Computed values

Calculations on NaHF2 (I4/mcm) with r²SCAN yield a static dielectric constant of 7.3.